Calculated properties

When mercury telluride (space group P3₂21) (+2% biaxial strain in the (11-20) plane) is calculated with AM05 (remark: doubtful: it relaxed to a cell whose proportions differ from the given one's by over 8%), the ΔE vs. the undeformed cell is 5.405 meV atom⁻¹ and the avg. in-plane stress (+ = tension) is 1.516 GPa.

When the Mo-Co compound Mo₃Co (space group Pm-3n) is calculated with MS1, the near-Fermi-level density of states (DOS, window half-width ≈ 0.4 eV) is 0.819 states/eV per atom, the DOS spin polarization near E_F is -17.85 % and the largest local magnetic moment (spin contribution) is 1.560 Bohr magnetons.

When Na₃WO₃F₃ (space group R3) is calculated with r²SCAN+D3(BJ), the formation energy per atom is -2.74 eV/atom.

We ran SevenNet-l3i5 (machine-learned potential) on Cs3Ag2Br (space group P4/mmm) and found that its elastic stiffness constant C44 is 3.43 GPa, its Voigt-Reuss-Hill Poisson ratio ν_VRH is 0.325, its polycrystalline longitudinal sound velocity is 2.044 km s⁻¹, its aggregate shear-wave velocity V_S is 1.041 km s⁻¹ and its Debye temperature from elastic constants is 97.96 K.

We ran DFT-LDA on rhombohedral germanium telluride (-0.5% uniaxial strain along [1-100]) and found that its ΔE vs. the undeformed cell is 0.166 meV atom⁻¹ and its uniaxial stress σ (positive in tension) is -0.410 GPa.

We ran GGA-PBEsol on FeCu2Pt (space group P4/mmm) and found that its net magnetic moment μ is 0.87 μB per atom.

We ran PBEsol+DMFT on L12 triiron aluminide and found that its largest screened d-shell local moment in the paramagnetic phase is 1.677 Bohr magnetons, its largest instantaneous d-electron local moment is 2.268 Bohr magnetons and its mass enhancement m*/m is 4.245.

We ran DFT-LDA on TaWMoSi6 (space group Fmm2) and found that its volume is 13.5 A^3/atom.